* Al5Ga2As2Sb5 [R3m], neutral antisite aluminum on the antimony sublattice (Al(Sb)) (site 2 of 5), 42-atom cell, from the pure elements: LDA (remark: doubtful: it includes the strain energy of another functional's geometry) defect formation enthalpy ΔHf 2.37 eV
* Pd3Co2 [R-3m], neutral cobalt monovacancy (V(Co)), 35-atom cell, Pd-rich: PBEsol defect formation enthalpy ΔHf 1.88 eV
* YScAg4 [Cmmm], neutral Sc-on-Ag antisite (next to 5 Ag, 3 Sc and 2 Y), 36-atom cell, from the pure elements: r2SCAN+D3(BJ)-ATM defect formation enthalpy ΔHf 1.21 eV
* NiRuCa2Ge2 [P-4m2], neutral antisite germanium on the ruthenium sublattice (Ge(Ru)), 24-atom cell, from the pure elements: LDA (remark: doubtful: it includes the strain energy of another functional's geometry) defect formation enthalpy ΔHf 0.26 eV